crystal, space group, system, method, remark, result
Na2PdO3, No. 12, "neutral vacant palladium site, supercell of 36 atoms", BLYP, -, net spin moment of the cell 4 μB; largest spin moment on one atom 0.499 μB
MgRh2Pt, No. 123, "substitutional lead impurity at the magnesium site, substituted fraction x = 1/8", LDA, -, density of states within about 0.4 eV of the Fermi level 0.944 states/eV per atom
Rb2ZrSb2, Ibam, -, GGA-PBEsol, -, formation energy -0.45 eV/atom
phi-AgIn2, No. 140, -, r2SCAN+SOC, -, density of states within about 0.4 eV of the Fermi level 0.379 states/eV per atom
TiMnGe, No. 46, "substitutional scandium impurity at the titanium site (11-fold site), substituted fraction x = 1/12", PET-OMat-S (machine-learned potential), -, substitution energy 0.19 eV
Ba3YHf2O9, No. 164, "substitutional potassium impurity at the barium site (site 1 of 2), dopant: K, 16.7%", GGA-PBEsol, -, density of states within about 0.4 eV of the Fermi level 0.771 states/eV per atom
Ta5Cu(110) slab, No. 12, 9.6 Å slab, HSE, doubtful: it includes the strain energy of another functional's geometry, surface energy 2.84 J/m2
Ru4Cu3Al7, No. 123, -, GGA-PBEsol, -, formation energy -0.53 eV/atom
TiPd3Zn2(110) slab, No. 123, 8.1 Å slab, r2SCAN+D3(BJ)-ATM, -, work function 4.36 eV
SrCd2Ge2, No. 139, -, HSE, -, density of states within about 0.4 eV of the Fermi level 0.294 states/eV per atom
HfNbSnS6, No. 149, "2D slab, 2-layer slab", WC, -, work function 5.81 eV
RuCo5Ni, R3m, "(11-20) surface, 6.3 Å film", r²SCAN, -, net magnetic moment 1.53 μB/atom